Computed values

Ti2Hf5C3N4 (No. 160) by revTPSS (remark: doubtful: it includes the strain energy of another functional's geometry) -> ΔEf -1.5 eV per atom
Ga3Rh2Ru (No. 164) by SevenNet-l3i5 (machine-learned potential) -> ΔEf -0.6 eV per atom
Al3BN2P2 (No. 156) by HSE (remark: doubtful: it includes the strain energy of another functional's geometry) -> ΔEf -0.7 eV per atom
Sn2TaZrSe8 (No. 10) by HSE06+D3(BJ) (remark: doubtful: it includes the strain energy of another functional's geometry) -> ΔEf -0.8 eV per atom
IrSrBaO4 (No. 63) by SevenNet-l3i5 (machine-learned potential) -> ΔEf -1.9 eV per atom
InPt2SrSb (No. 11) by PET-MAD-S 1.6 (machine-learned potential) -> ΔEf -0.9 eV per atom
Sn3ZnPd4La4 (No. 6) by HSE -> ΔEf -1.0 eV per atom
Al4Pd2Ca2SiGe (No. 38) by HSE -> ΔEf -0.8 eV per atom
TiO2 (titanium dioxide) (No. 194) by BEEF-vdW (remark: doubtful: it includes the strain energy of another functional's geometry) -> ΔEf -3.1 eV per atom [measured: TiO2 (phase not stated): formation enthalpy = -218 kcal/mol (298 K)]
TiSi3C4 (Cm) by OFR2 (remark: doubtful: it includes the strain energy of another functional's geometry) -> ΔEf -0.2 eV per atom
Ba3W2O9 (R-3c) by r2SCAN+D3(BJ)-ATM (remark: doubtful: it includes the strain energy of another functional's geometry) -> ΔEf -3.0 eV per atom
Sn3TaTe4S2Se2 (No. 6) by r2SCAN+rVV10 -> ΔEf -0.4 eV per atom
Co5IrRu4 (No. 156) by MACE-MPA-0 (machine-learned potential) -> ΔEf 0.1 eV per atom
SrLaGe4 (I-4m2) by PET-OMAD-S (machine-learned potential) -> ΔEf -0.6 eV per atom
Ba2InSnAs (P21/m) by SCAN (remark: doubtful: it includes the strain energy of another functional's geometry) -> ΔEf -0.9 eV per atom
La3P2 (No. 166) by HSE (remark: doubtful: it includes the strain energy of another functional's geometry) -> ΔEf -1.4 eV per atom
TaLaN2O (No. 69) by r²SCAN -> ΔEf -2.2 eV per atom
Ag3TeSe3F (No. 160) by GGA-PBEsol -> ΔEf -0.2 eV per atom
In8Ga2AsP3Sb6 (No. 6) by GGA-PBEsol -> ΔEf -0.1 eV per atom
Sr3Na3P2Sb (No. 189) by MACE-MPA-0+D3(BJ) (machine-learned potential) -> ΔEf -0.8 eV per atom
Ca4Bi4O8IBrCl2 (Cm) by GGA-PBEsol -> ΔEf -2.0 eV per atom
CdPb2SeTe2 (No. 12) by r²SCAN -> ΔEf -0.5 eV per atom
GaAlS2I2 (No. 7) by HSE06+D3(BJ) -> ΔEf -1.1 eV per atom
Co3Ir2 (No. 139) by GGA-PBEsol -> ΔEf 0.1 eV per atom